First-principles data

## reaction Al(N(CH3)2)2(hfac)* → Al(N(CH3)2)2* + hfac* on Al/Cu-terminated η2-CuAl(001) (axes b < c < a), hfac: hexafluoroacetylacetonate
RPBE//rev-vdW-DF2 results
remark: the barrier may be too low, as DFT didn't follow the whole path
activation barrier relative to the adsorbed reactant: 0.75 eV
transition-state energy relative to the gas-phase reactant: -0.41 eV

## hydroxylated α-cristobalite SiO2(101) with 4.9 single silanols per nm², reaction O-Mn(iPr-amd)* + NH3 → O-Mn(NH2)* + HiPr-amd (co-reactant's ligand exchange; following O-H* + Mn(iPr-amd)2 → O-Mn(iPr-amd)* + HiPr-amd; the grafted Mn is bonded to one O and one OH of the surface; iPr-amd = N,N'-diisopropylacetamidinato), surface supercell of 1.63 nm²
HSE06-D3(BJ)//r²SCAN+rVV10 results
remark: not checked against measurements; other bonds change too
energy change on going from the separated reactants to the separated products: 0.00 eV

## polar orthorhombic (Pca21) Hf0.5Zr0.5O2 with Sc on 12.5% of the cation sites and compensating vacancies on 3.12% of the O sites, (111) film at 0% biaxial strain, one quasi-random Hf14Zr14Sc4O62 cell, uniform polarization reversal with oxygen crossing the cation planes, through Pbcm
r²SCAN+rVV10 results
transition-state volume per cation: 33.06 Å3
theoretical bandgap (at the transition state): 3.7 eV

## 4H-silicon carbide, Cl–F complex (Cl_C–F_i), 4H polytype, charge -1, spin 1/2, on the hexagonal site of C, about C1 symmetry, nucleus: Si with 4 C at 1.88 to 1.90 Å and 1 Si at 2.64 Å, 2.64 Å from the atom with the most spin
DFT-HSE06 results
remark: rough, as it's sensitive to the k-mesh; the isotropic part lacks core polarization
smallest-magnitude principal value of the ²⁹Si hyperfine tensor: 0.18 MHz
²⁹Si A-tensor principal component of second-largest magnitude: 0.72 MHz
largest-magnitude principal value of the ²⁹Si hyperfine tensor: -3.96 MHz

## zinc-blende GaAs in F-43m, As on Ga's site next to Ga on As's site, charge -1, spin 1/2, about C3v symmetry, nucleus: As with 4 Ga at 2.45 to 2.46 Å, 3.93 Å from the atom with the most spin, mean of 6 alike
DD-PBE0 on HSE06 geometries results
remark: this charge is never the stable one; rough, as it's sensitive to the k-mesh
arsenic-75 quadrupolar coupling constant C_Q: 6.16 MHz

## step in which adsorbed MoHF4 and adsorbed H react to give adsorbed MoF4 and adsorbed H2 on Mo(110)
optB88-vdW//rev-vdW-DF2 results
remark: the same calculation in rev-vdW-DF2 missed its lab check; only an estimate, as no saddle converged
activation energy relative to the separately adsorbed reactants: 0.47 eV

## regular Ge-Ge bond near the GeO2/Ge(001) interface with an N atom added, at a depth of 1.1 Å in the Ge from interface 1
HISS results
remark: one site in one model; a metastable level in HSE06; a nearby site is lower; a lower state of another sort isn't counted; the same calculation in HSE06 missed its lab check
energy of the 0/-1 charge transition level above the valence-band maximum of germanium: 0.62 eV

## polar orthorhombic hafnium oxide in Pca21, orthorhombic, In incorporated on the Hf sublattice (In_Hf), charge -2, spin 1/2, about C1 symmetry, nucleus: Hf with 7 O at 2.03 to 2.29 Å, 3.67 Å from the atom with the most spin
PBEsol on HSE06 geometries results
remark: this charge is never the stable one; the electron may be partly the host's own
site spin magnetisation (Voronoi-cell integration): 0.018 electrons

## amorphous In-Zn oxide (In:Zn = 1:2), O atom (bonded to 2 In and 2 Zn; 2.15 Å from the defect) at an O vacancy (charge +2; the missing O was bonded to 1 In and 3 Zn; nearest metals Zn at 2.0 Å, Zn at 2.1 Å, Zn at 2.5 Å, In at 2.8 Å and In at 2.9 Å)
HSE06 on r²SCAN geometries results
remark: such values missed their lab check; a learned potential made the glass; includes a lasting rearrangement of the glass
¹⁷O NMR quadrupolar coupling parameter C_Q: 3.15 MHz

## outward hopping of atomic S at the Nb(110) facet, 1.6 S atoms/nm², from the lowest-energy site at a depth of 2.15–4.3 Å to the lowest-energy site within 2.15 Å below the surface
BEEF-vdW + harmonic transition-state theory on rescaled rev-vdW-DF2 geometries and vibrations results
remark: not checked against measurements
base-10 logarithm of the rate constant in s⁻¹ at 200 °C: -4.0
base-10 logarithm of the rate constant in s⁻¹ at 300 °C: -1.0
base-10 logarithm of the rate constant in s⁻¹ at 400 °C: 1.1

## zinc-blende GaP in F-43m, Cd on Ga's site next to Si on Ga's site, charge 0, atom: Cd with 4 P at 2.49 to 2.53 Å, part of the defect
PBEsol ΔSCF on r²SCAN geometries results
remark: such values missed their lab check, which had only other elements; one k-point can split like atoms by about 0.3 eV
Cd 3d core-level binding energy shift relative to substitutional Cd on the Ga site in charge state -1: 0.33 eV

## cubic TiRu in Pm-3m, cubic, O interstitial defect (O_i), at 1 bar O2, assuming no compound formation
DFT-r2SCAN results
remark: not checked against measurements; beyond the dilute limit, so only a formal value
log₁₀ solubility of O (O/host atomic ratio) at 100 °C: 16.5
log₁₀ solubility of O (O/host atomic ratio) at 400 °C: 7.2
log₁₀ solubility of O (O/host atomic ratio) at 800 °C: 3.0

## scission of surface-bound NH2NH into surface-bound NH2 and NH on Pt(111)
harmonic transition-state theory on rev-vdW-DF2 results
remark: this method missed its lab check on barriers
log10 of the forward rate coefficient in s⁻¹ at 200 °C: 5.2
log10 of the forward rate coefficient in s⁻¹ at 300 °C: 6.8
log10 of the forward rate coefficient in s⁻¹ at 400 °C: 8.0
log10 of the reverse rate coefficient in s⁻¹ per surface site at 300 °C, for unit coverages of the reacting species: -0.6

## layered hexagonal AlN doped with 4.17 cat% Sb, held flat, fully relaxed, single Al46Sb2N48 SQS
DFT-r2SCAN results
remark: not checked against measurements
ΔE vs. wurtzite (B4): 283.9 meV per formula unit

## Si-for-Co substitution at the B20 CoSi(001)//O-terminated α-quartz SiO2(0001) coincidence interface, one antisite in an interface area of 1.54 nm², surface-cell ratio 8:7, relative rotation 0°, mismatch accommodated in SiO2 (2.9%, 1.8%)
RPBE results
remark: not checked against measurements; an idealized interface, with no sites tried inside the SiO2; the partner has distorted; the host has moments that may be an artifact; the interface was relaxed in a higher electronic state
ΔE_seg for the lowest-energy segregation site, bulk CoSi substitutional reference (negative = attractive): -3.12 eV

## hexagonal C (carbon) in P63/mmc, hexagonal, layered graphitic form, fully relaxed shear deformation on the (10-10)[-12-10] slip system
r²SCAN+rVV10 results
remark: past the first instability in r2SCAN+rVV10
τ_true(γ = 1.4%): 6.44 GPa
τ_true(γ = 3.5%): 16.1 GPa
τ_true(γ = 7%): 31.9 GPa
τ_true(γ = 10.5%): 47.3 GPa
τ_true(γ = 14%): 62.1 GPa
τ_true(γ = 17.5%): 76.0 GPa

## wet-etch cleavage of the Si–O linkage of the Si cluster Si(SiH3)3–OH by water in aqueous medium, associative mechanism, in pure water, 3 extra water molecules treated explicitly
PBE0-D3(BJ)/SMD//B3LYP-D4 results
remark: this method missed its lab check; the change with temperature is unreliable
base-10 logarithm of the per-bond Eyring rate (s⁻¹) in neat water at 80 °C: -2.7
base-10 logarithm of the per-bond Eyring rate (s⁻¹) in neat water at 160 °C: -1.5

## a-Si2N2O with 1.7 NH2/nm², 3.4 OH/nm² and 3.4 NH/nm², Br atom (no bond to the surface; accepting 3 H bonds from N, accepting an H bond from O) of reacted HBr (split into Br (with no bond to the surface) and H (on N)), at a coverage of 0.85/nm²
PBEsol ΔSCF on r²SCAN+rVV10 geometries results
remark: its lab check passed, but had no case like this; one small patch, and a learned potential made the glass; the surface is metastable, as it has a lower form; other products may be lower
Br 3d5/2 core-level binding energy (CLBE, from the surface's pre-adsorption vacuum level, aligned to one measured peak): 72.49 eV

## layered hexagonal (held flat) AlN with B on 4.17% of the cation sites and La on 4.17% of the cation sites, stress-free, one quasi-random Al44B2La2N48 cell
r²SCAN+rVV10 results
remark: not checked against measurements
lattice constant a: 3.320 angstrom
lattice constant c: 4.250 angstrom

## Gd-substituted m-phase HfO2 (P21/c) with a Gd cation fraction of 6.25% and a compensating O-vacancy fraction of 1.56%, epitaxially strained to the (111) plane of the polar phase at -1% biaxial strain, in its own lowest-energy orientation, single Hf30Gd2O63 SQS
r²SCAN+rVV10 results
remark: the monoclinic phase is strongly distorted
mean Gd bond length: 2.313 angstrom

## wurtzite AlN with B on 8.33% of the cation sites and La on 8.33% of the cation sites, stress-free, one quasi-random Al40B4La4N48 cell, uniform polarization reversal through the layered hexagonal structure
r²SCAN+rVV10 results
transition-state volume per cation: 21.06 Å3
c/a at the transition state: 1.286
theoretical bandgap (at the transition state): 2.5 eV

## PH3 adsorbed on bare TaC(100), coverage 0.78 per nm², intact
r²SCAN+rVV10 results
Bader net charge on the adsorbed molecule or its fragments: 0.02 e
work function change upon adsorption: -0.41 eV

## reaction AlH2* + CuCl* → AlH2Cl* + Cu* on Al/Cu-terminated θ-CuAl2(101)
optB88-vdW//rev-vdW-DF2 results
remark: this method puts whole depositions too far uphill
reaction energy at infinite separation of the adsorbed species: -0.28 eV

## CaO in Fm-3m, in shear on (110) along [1-10], other stresses relaxed
RPBE results
remark: past the first instability in r2SCAN
τ_true(γ = 14%): 6.85 GPa
τ_true(γ = 17.5%): 7.71 GPa
τ_true(γ = 21%): 8.21 GPa
τ_true(γ = 24.5%): 8.39 GPa
τ_true(γ = 28%): 8.31 GPa
τ_true(γ = 31.5%): 8.01 GPa